Formula & Space group & Functional & Remark & Result \\
\hline
WSeS & Cm & GFN1-xTB (tight binding) & doubtful: it relaxed to a cell whose proportions differ from the given one's by over 8% & GH 40.16 GPa; Young's modulus (Voigt–Reuss–Hill average) 98.23 GPa; mixing enthalpy with respect to R3m WS2 and R3m WSe2 -21.49 meV atom⁻¹; ν (Hill average) 0.223 \\
Fe10Ga5Sn & Immm & SevenNet-l3i5 (machine-learned potential) & - & GH 32.03 GPa; Young's modulus (Voigt–Reuss–Hill average) 88.90 GPa; frequency of the highest optical mode at Γ in the computed cell 247.3 cm^-1; ν (Hill average) 0.388; longitudinal acoustic velocity (polycrystalline average) 4.619 km s⁻¹; polycrystalline transverse sound velocity 1.979 km s⁻¹ \\
tetragonal RhMnTiHf & P4mm & PET-OMat-S (machine-learned potential) & - & GH 71.51 GPa; Young's modulus (Voigt–Reuss–Hill average) 188.9 GPa; elastic constant C11 291.9 GPa; elastic constant C12 109.7 GPa; elastic constant C13 116.6 GPa; elastic constant C33 317.4 GPa \\
cubic ordered NaCdAs0.25P0.75 & P-43m & PBEsol & - & GH 28.56 GPa; Young's modulus (Voigt–Reuss–Hill average) 71.77 GPa; frequency of the highest optical mode at Γ in the computed cell 273.1 cm^-1; mixing enthalpy with respect to F-43m NaCdAs and F-43m NaCdP 2.469 meV atom⁻¹; ν (Hill average) 0.256; longitudinal acoustic velocity (polycrystalline average) 4.380 km s⁻¹ \\
half-Heusler IrTiAs & - & HSE06 & - & GH 75.71 GPa; Young's modulus (Voigt–Reuss–Hill average) 201.2 GPa; elastic constant C11 271.3 GPa; elastic constant C12 157.8 GPa; elastic constant C44 91.84 GPa; ν (Hill average) 0.329 \\
hexagonal Hf4GePN2 & P-6m2 & PET-MAD-S 1.6 (machine-learned potential) & - & GH 122.7 GPa; Young's modulus (Voigt–Reuss–Hill average) 301.0 GPa; elastic constant C11 301.9 GPa; elastic constant C12 116.3 GPa; elastic constant C13 113.5 GPa; elastic constant C33 365.8 GPa \\
Ga5Al3N7P & P3m1 & SevenNet-0 (machine-learned potential) & - & GH 68.90 GPa; Young's modulus (Voigt–Reuss–Hill average) 180.1 GPa; elastic constant C11 249.2 GPa; elastic constant C12 107.0 GPa; elastic constant C13 98.45 GPa; elastic constant C33 296.5 GPa \\
monoclinic Y6PSe3S2 & C2/m & PET-OMat-S (machine-learned potential) & - & GH 39.41 GPa; Young's modulus (Voigt–Reuss–Hill average) 101.2 GPa; ν (Hill average) 0.284; longitudinal acoustic velocity (polycrystalline average) 5.000 km s⁻¹; polycrystalline transverse sound velocity 2.746 km s⁻¹; Debye temperature from elastic constants 320.9 K \\
Ti3Co2Ga3 & P-62m & PET-OMat-S (machine-learned potential) & - & GH 72.29 GPa; Young's modulus (Voigt–Reuss–Hill average) 182.9 GPa; elastic constant C11 225.5 GPa; elastic constant C12 91.00 GPa; elastic constant C13 90.88 GPa; elastic constant C33 179.8 GPa \\
Sr4TiRuO8 & Cmmm & SevenNet-l3i5 (machine-learned potential) & - & GH 60.87 GPa; Young's modulus (Voigt–Reuss–Hill average) 157.1 GPa; frequency of the highest optical mode at Γ in the computed cell 753.3 cm^-1; mixing enthalpy with respect to I4/mmm Sr2TiO4 and I4/mmm Sr2RuO4 -6.743 meV atom⁻¹; ν (Hill average) 0.290; longitudinal acoustic velocity (polycrystalline average) 6.234 km s⁻¹ \\
monoclinic BiMnS2 & C2/m & PET-OMat-S (machine-learned potential) & - & GH 17.71 GPa; Young's modulus (Voigt–Reuss–Hill average) 48.85 GPa; ν (Hill average) 0.379; longitudinal acoustic velocity (polycrystalline average) 3.742 km s⁻¹; polycrystalline transverse sound velocity 1.650 km s⁻¹; Debye temperature from elastic constants 201.2 K \\
SnSi6C & Cm & PET-OMat-S (machine-learned potential) & - & GH 52.72 GPa; Young's modulus (Voigt–Reuss–Hill average) 132.4 GPa; ν (Hill average) 0.256; longitudinal acoustic velocity (polycrystalline average) 6.970 km s⁻¹; polycrystalline transverse sound velocity 3.991 km s⁻¹; Debye temperature from elastic constants 496.8 K \\
spinel Ga2MnO4 & - & MACE-MPA-0 (machine-learned potential) & not the ground state & GH 56.51 GPa; Young's modulus (Voigt–Reuss–Hill average) 151.7 GPa; elastic constant C11 202.0 GPa; elastic constant C12 139.9 GPa; elastic constant C44 84.37 GPa; frequency of the highest optical mode at Γ in the computed cell 651.5 cm^-1 \\
orthorhombic ordered Hg0.6Zn0.4Te & Imm2 & Stillinger-Weber (force field) & - & GH 16.24 GPa; Young's modulus (Voigt–Reuss–Hill average) 43.59 GPa; ν (Hill average) 0.342; longitudinal acoustic velocity (polycrystalline average) 3.060 km s⁻¹; polycrystalline transverse sound velocity 1.498 km s⁻¹; Debye temperature from elastic constants 158.7 K \\
monoclinic Cu3Ni2RhCo & P2_1/m & PET-OMat-S (machine-learned potential) & - & GH 72.88 GPa; Young's modulus (Voigt–Reuss–Hill average) 188.3 GPa; frequency of the highest optical mode at Γ in the computed cell 279.4 cm^-1; mixing enthalpy with respect to R-3m Co2Ni2Cu3 and R-3m Rh2Ni2Cu3 -2.980 meV atom⁻¹; ν (Hill average) 0.292; longitudinal acoustic velocity (polycrystalline average) 5.119 km s⁻¹ \\
Li4Ba2As3P & Amm2 & PBEsol & - & GH 37.02 GPa; Young's modulus (Voigt–Reuss–Hill average) 86.29 GPa; frequency of the highest optical mode at Γ in the computed cell 387.6 cm^-1; mixing enthalpy with respect to I4/mmm Li2BaAs2 and I4/mmm Li2BaP2 4.537 meV atom⁻¹; ν (Hill average) 0.166; longitudinal acoustic velocity (polycrystalline average) 4.584 km s⁻¹ \\
orthorhombic Al3Sr2 & Cmcm & PET-OMAD-S (machine-learned potential) & - & GH 20.41 GPa; Young's modulus (Voigt–Reuss–Hill average) 50.07 GPa; frequency of the highest optical mode at Γ in the computed cell 338.2 cm^-1; ν (Hill average) 0.227; longitudinal acoustic velocity (polycrystalline average) 4.406 km s⁻¹; polycrystalline transverse sound velocity 2.619 km s⁻¹ \\
ScHf4Zn5 & P4/mmm & PET-OMat-S (machine-learned potential) & - & GH 42.33 GPa; Young's modulus (Voigt–Reuss–Hill average) 111.9 GPa; elastic constant C11 129.6 GPa; elastic constant C12 90.89 GPa; elastic constant C13 93.14 GPa; elastic constant C33 129.1 GPa \\
rhombohedral Ga8ZnNi6 & R-3 & MACE-MPA-0 (machine-learned potential) & - & GH 62.25 GPa; Young's modulus (Voigt–Reuss–Hill average) 159.4 GPa; elastic constant C11 194.0 GPa; elastic constant C12 78.66 GPa; elastic constant C13 69.63 GPa; elastic constant C33 272.4 GPa \\
orthorhombic InSc3Mg & Cmcm & PET-MAD-S 1.6 (machine-learned potential) & - & GH 26.47 GPa; Young's modulus (Voigt–Reuss–Hill average) 68.19 GPa; ν (Hill average) 0.288; longitudinal acoustic velocity (polycrystalline average) 4.755 km s⁻¹; polycrystalline transverse sound velocity 2.595 km s⁻¹; Debye temperature from elastic constants 302.3 K \\
orthorhombic Ni2La3Si3 & Cmcm & MACE-MPA-0 (machine-learned potential) & - & GH 27.62 GPa; Young's modulus (Voigt–Reuss–Hill average) 72.10 GPa; ν (Hill average) 0.305; longitudinal acoustic velocity (polycrystalline average) 4.113 km s⁻¹; polycrystalline transverse sound velocity 2.177 km s⁻¹; Debye temperature from elastic constants 258.4 K \\
tetragonal GaZn3Ba & I4mm & PET-MAD-S 1.6 (machine-learned potential) & - & GH 21.27 GPa; Young's modulus (Voigt–Reuss–Hill average) 55.33 GPa; elastic constant C11 92.29 GPa; elastic constant C12 10.95 GPa; elastic constant C13 39.45 GPa; elastic constant C33 53.58 GPa \\
RuPN & Pmn21 & MACE-MPA-0 (machine-learned potential) & - & GH 38.98 GPa; Young's modulus (Voigt–Reuss–Hill average) 106.6 GPa; frequency of the highest optical mode at Γ in the computed cell 346.1 cm^-1; mixing enthalpy with respect to Pnnm RuN2 and Pnnm RuP2 80.19 meV atom⁻¹; ν (Hill average) 0.367; longitudinal acoustic velocity (polycrystalline average) 5.220 km s⁻¹ \\
tetragonal Zn5Pd2Ir & I4/mmm & PET-OMat-S (machine-learned potential) & - & GH 49.10 GPa; Young's modulus (Voigt–Reuss–Hill average) 131.9 GPa; elastic constant C11 190.1 GPa; elastic constant C12 110.9 GPa; elastic constant C13 122.8 GPa; elastic constant C33 169.1 GPa \\